We ran r2SCAN on Sn$_3$Mg in Pm$\bar{3}$m and found that its reflectance at 450 nm is 80 %, its reflectance at 550 nm is 80 %, its reflectance at 633 nm is 89 % and its reflectance at 650 nm is 90 %. We ran r2SCAN on orthorhombic Er2NiSn6 in #65 and found that its reflectance at 450 nm is 54 %, its reflectance at 550 nm is 57 %, its reflectance at 633 nm is 61 % and its reflectance at 650 nm is 62 %. When ZrSc$_3$ in P$\bar{6}$m2 is calculated with r2SCAN, the reflectance at 450 nm is 59 %, the reflectance at 550 nm is 55 %, the reflectance at 633 nm is 55 % and the reflectance at 650 nm is 54 %. We ran r2SCAN on NbV2Sn in P4/mmm and found that its reflectance at 450 nm is 52 %, its reflectance at 550 nm is 58 %, its reflectance at 633 nm is 56 % and its reflectance at 650 nm is 56 %. We ran r2SCAN on YB$_2$C in P4$_2$/mbc and found that its reflectance at 450 nm is 28 %, its reflectance at 550 nm is 31 %, its reflectance at 633 nm is 38 % and its reflectance at 650 nm is 40 %. We ran r2SCAN on Sn$_6$Co$_4$Mg in I$\bar{4}$2m and found that its reflectance at 450 nm is 49 %, its reflectance at 550 nm is 49 %, its reflectance at 633 nm is 48 % and its reflectance at 650 nm is 48 %. When InAu$_3$Sc$_2$ in P$\bar{3}$m1 is calculated with r2SCAN, the reflectance at 450 nm is 46 %, the reflectance at 550 nm is 48 %, the reflectance at 633 nm is 56 % and the reflectance at 650 nm is 58 %. We ran r2SCAN on Heusler InNi$_2$Mg in Fm$\bar{3}$m and found that its reflectance at 450 nm is 38 %, its reflectance at 550 nm is 39 %, its reflectance at 633 nm is 54 % and its reflectance at 650 nm is 55 %. We ran r2SCAN on Al$_2$Cu$_4$MgSc in P4/mmm and found that its reflectance at 450 nm is 53 %, its reflectance at 550 nm is 64 %, its reflectance at 633 nm is 64 % and its reflectance at 650 nm is 63 %. When TaNb2Au2 in I4/mmm is calculated with r2SCAN, the reflectance at 450 nm is 55 %, the reflectance at 550 nm is 56 %, the reflectance at 633 nm is 54 % and the reflectance at 650 nm is 53 %. We ran r2SCAN on ZrAsSe in Immm and found that its reflectance at 450 nm is 41 %, its reflectance at 550 nm is 44 %, its reflectance at 633 nm is 45 % and its reflectance at 650 nm is 45 %. We ran r2SCAN on Ag2Au3Zn4 in C2/m and found that its reflectance at 450 nm is 56 %, its reflectance at 550 nm is 69 %, its reflectance at 633 nm is 88 % and its reflectance at 650 nm is 90 %. When Al$_6$ZnAg$_5$ in C2/m is calculated with r2SCAN, the reflectance at 450 nm is 72 %, the reflectance at 550 nm is 73 %, the reflectance at 633 nm is 77 % and the reflectance at 650 nm is 77 %. When InPt$_3$Mg$_2$ in Cmmm is calculated with r2SCAN, the reflectance at 450 nm is 53 %, the reflectance at 550 nm is 52 %, the reflectance at 633 nm is 60 % and the reflectance at 650 nm is 62 %. We ran r2SCAN on TaAuZn2 in P4mm and found that its reflectance at 450 nm is 49 %, its reflectance at 550 nm is 55 %, its reflectance at 633 nm is 55 % and its reflectance at 650 nm is 54 %. We ran r2SCAN on Ni$_4$MoW in Pmmm and found that its reflectance at 450 nm is 63 %, its reflectance at 550 nm is 60 %, its reflectance at 633 nm is 59 % and its reflectance at 650 nm is 59 %. When Sr3Ge5 in P-62m is calculated with r2SCAN, the reflectance at 450 nm is 47 %, the reflectance at 550 nm is 41 %, the reflectance at 633 nm is 43 % and the reflectance at 650 nm is 42 %. We ran r2SCAN on CuCaSi in P$\bar{6}$m2 and found that its reflectance at 450 nm is 60 %, its reflectance at 550 nm is 67 %, its reflectance at 633 nm is 58 % and its reflectance at 650 nm is 55 %. We ran r2SCAN on breithauptite (NiSb) in P6$_3$/mmc and found that its reflectance at 450 nm is 34 %, its reflectance at 550 nm is 56 %, its reflectance at 633 nm is 59 % and its reflectance at 650 nm is 60 %. When Al$_{12}$AuSc$_4$ in Im$\bar{3}$m is calculated with r2SCAN, the reflectance at 450 nm is 55 %, the reflectance at 550 nm is 65 %, the reflectance at 633 nm is 65 % and the reflectance at 650 nm is 64 %. When La4IrPTe2 in P2/m is calculated with r²SCAN+rVV10, the reflectance at 450 nm is 38 %, the reflectance at 550 nm is 38 %, the reflectance at 633 nm is 33 % and the reflectance at 650 nm is 32 %. We ran r2SCAN on IrRhNb$_6$ in Pm$\bar{3}$ and found that its reflectance at 450 nm is 64 %, its reflectance at 550 nm is 67 %, its reflectance at 633 nm is 65 % and its reflectance at 650 nm is 66 %. When Pt$_2$RhSc$_4$ in R$\bar{3}$m is calculated with r2SCAN, the reflectance at 450 nm is 34 %, the reflectance at 550 nm is 48 %, the reflectance at 633 nm is 53 % and the reflectance at 650 nm is 55 %. When Rh$_3$Mg$_5$ in Cmmm is calculated with r2SCAN, the reflectance at 450 nm is 50 %, the reflectance at 550 nm is 60 %, the reflectance at 633 nm is 63 % and the reflectance at 650 nm is 63 %. When ZnMg$_5$Y$_6$ in Cmmm is calculated with r2SCAN, the reflectance at 450 nm is 53 %, the reflectance at 550 nm is 52 %, the reflectance at 633 nm is 55 % and the reflectance at 650 nm is 55 %. We ran r2SCAN on AuPrGe in P6$_3$mc and found that its reflectance at 450 nm is 40 %, its reflectance at 550 nm is 49 %, its reflectance at 633 nm is 59 % and its reflectance at 650 nm is 60 %. We ran r2SCAN on Cu$_2$MgNd$_2$ in P4/mbm and found that its reflectance at 450 nm is 49 %, its reflectance at 550 nm is 54 %, its reflectance at 633 nm is 58 % and its reflectance at 650 nm is 58 %. We ran r2SCAN on Ni$_7$SiAs$_2$P$_2$ in I4/mmm and found that its reflectance at 450 nm is 59 %, its reflectance at 550 nm is 66 %, its reflectance at 633 nm is 66 % and its reflectance at 650 nm is 67 %. When Rh$_6$MoTi in P4/mmm is calculated with r2SCAN, the reflectance at 450 nm is 73 %, the reflectance at 550 nm is 70 %, the reflectance at 633 nm is 69 % and the reflectance at 650 nm is 69 %. We ran r2SCAN on La2PtAl3 in R-3m and found that its reflectance at 450 nm is 60 %, its reflectance at 550 nm is 62 %, its reflectance at 633 nm is 62 % and its reflectance at 650 nm is 62 %. We ran r2SCAN on Hf3In in Pm-3m and found that its reflectance at 450 nm is 53 %, its reflectance at 550 nm is 57 %, its reflectance at 633 nm is 66 % and its reflectance at 650 nm is 67 %. We ran r²SCAN+rVV10 on SnCaS$_2$F in P4/nmm and found that its reflectance at 450 nm is 15 %, its reflectance at 550 nm is 16 %, its reflectance at 633 nm is 14 % and its reflectance at 650 nm is 16 %.